Simulation summary

Crystal	Symmetry	Theory	Magnetic moment per atom [μ_B/atom]
Ge2Ni9Ta	P4/mmm, no. 123	r2SCAN	0.00